Simulation summary

With r2SCAN+U+rVV10 and HSE06, we obtain for MoOF3 (Cm) a static relative permittivity of 14. With r2SCAN meta-GGA, we obtain for Zr4O5N2 (I4cm) a static relative permittivity of 27. With r2SCAN meta-GGA, we obtain for CeAgGe (P63mc) (at 600 K) a frequency at which the normalised accumulated lattice thermal conductivity reaches 50% of 41 1/cm and a frequency at which the normalised accumulated lattice thermal conductivity reaches 90% of 102 1/cm. With r2SCAN + SOC, we obtain for CoScC₂ (No. 129) (remark: The undoped crystal's own electrons and holes change the coefficient by 10 μV/K or more up to 10²⁰ per cm³ at 300 K, up to 10²¹ at 600 K and up to 10²¹ at 900 K, and the second set's often at heavier doping and lower temperature too. Those values, of which some even have their sign reversed, hang on the overlap, and on giving electrons and holes the same relaxation time. r2SCAN can close a real gap) a number density of carriers of each sign without doping at 300 K of 1.8e+21 per cm³, a number density of carriers of each sign without doping at 600 K of 1.9e+21 per cm³ and a number density of carriers of each sign without doping at 900 K of 2e+21 per cm³. Calculations on CaSb₂F₁₂ (No. 5) with r2SCAN+rVV10 and r2SCAN (remark: signs depend on the cell's orientation) yield an e14 coefficient of 0.06 C/m2, an e16 coefficient of 0.08 C/m2, an e21 coefficient of 0.08 C/m2, an e22 coefficient of -0.08 C/m2, an e23 coefficient of -0.01 C/m2 and an e25 coefficient of -0.08 C/m2. With HSE06 + SOC, we obtain for holes in Ca2LaAgSe4 (P2/m) a (PF/τ)_max (300 K) of 22 ×10¹⁰ W/(m K² s), a (PF/τ)_max (600 K) of 43 ×10¹⁰ W/(m K² s) and a (PF/τ)_max (900 K) of 52 ×10¹⁰ W/(m K² s). Calculations on HfSeS (No. 11) (calculated at 300 K) with r2SCAN+rVV10 yield a median MFP of heat-carrying phonons of 67 nm, a median group velocity of heat-carrying phonons of 2.7 km/s and a median lifetime of heat-carrying phonons of 24 ps. Calculations on GaScO₃ (No. 15) with r2SCAN meta-GGA yield a 1D u_rms(Sc) at 298 K of 0.068 angstrom, a 1D u_rms(Ga) at 298 K of 0.066 angstrom and a 1D u_rms(O) at 298 K of 0.076 angstrom. Calculations on ordered CdTe₀.₇₅Se₀.₂₅ (No. 215) with r2SCAN+rVV10 and r2SCAN yield a main Raman peak position of 132 1/cm, a Raman peak area percent (strongest line) of 64, a scattering efficiency of the strongest Raman line of 350 ×10⁻⁹ per cm per sr, a spectrally integrated Raman efficiency (all bands) of 540 ×10⁻⁹ per cm per sr and a mean optical dielectric constant of 7.32. With r2SCAN meta-GGA, we obtain for AgLaCa₂F₈ (No. 139) a strongest IR peak position of 243 1/cm, an intensity of the strongest IR band of 1637 km/mol, a total intensity of the IR-active modes of 3227 km/mol and a highest LO frequency of the IR-active modes of 442 1/cm. Calculations on Rh₂NdP₂ (No. 129) with r2SCAN meta-GGA yield a (1/ρ)(dρ/dT) at 300 K of 0.38 % per K, an electrical resistivity at 77 K of 6.4 micro-ohm cm, a 8 nm wire resistivity at 300 K along the best of three axes of 60 micro-ohm cm, an electronic mean free path λ at T = 300 K weighted by contribution to the current of 4.2 nm, a τ_Drude (300 K) of 7.8 fs and a carrier thermal conductivity at 300 K according to the Wiedemann–Franz law of 15 W/mK. With r2SCAN meta-GGA, we obtain for CaCTeO₅ (No. 61) (calculated at 300 K) a lattice thermal conductivity along the a axis within a single 100 nm grain of 1.4 W/mK, a grain-interior phonon thermal conductivity parallel to b at 100 nm grain size of 1.8 W/mK and an intragranular κ_lat along the c axis (grain size 100 nm) of 1.3 W/mK. Calculations on ordered W₀.₇₅Mo₀.₂₅Se₂ (No. 187) (calculated at 300 K) with r2SCAN+rVV10 yield a frequency at which the normalised accumulated lattice thermal conductivity reaches 50% of 70 1/cm and a frequency at which the normalised accumulated lattice thermal conductivity reaches 90% of 112 1/cm. Calculations on Cr₃AlZn₂S₈ (No. 166) (calculated at 300 K) with r2SCAN meta-GGA yield a median MFP of heat-carrying phonons of 190 nm, a median group velocity of heat-carrying phonons of 3.4 km/s and a median lifetime of heat-carrying phonons of 48 ps. With r2SCAN + SOC, we obtain for CB electrons in SnAg₂SeS₂ (No. 36) (remark: The undoped crystal's own electrons and holes change the coefficient by 10 μV/K or more up to 10¹⁸ per cm³ at 600 K and up to 10¹⁹ at 900 K, and the second set's often at heavier doping and lower temperature too. Those values hang on the gap, and on giving electrons and holes the same relaxation time. r2SCAN usually makes a gap too narrow. HSE06 gives these bands a gap of 1.04 eV) a Seebeck coefficient S at T = 900 K and doping concentration 1e+18 cm⁻³ of -196 μV/K, a Seebeck coefficient S at T = 900 K and doping concentration 1e+19 cm⁻³ of -179 μV/K and a Seebeck coefficient S at T = 900 K and doping concentration 1e+20 cm⁻³ of -76 μV/K. Calculations on electrons in YBi(AsO4)2 (I-4m2) with HSE06 + SOC yield a Seebeck coefficient S at T = 300 K and doping concentration 1e+18 cm⁻³ of -527 μV/K, a Seebeck coefficient S at T = 300 K and doping concentration 1e+19 cm⁻³ of -332 μV/K, a Seebeck coefficient S at T = 300 K and doping concentration 1e+20 cm⁻³ of -154 μV/K and a Seebeck coefficient S at T = 300 K and doping concentration 1e+21 cm⁻³ of -38 μV/K.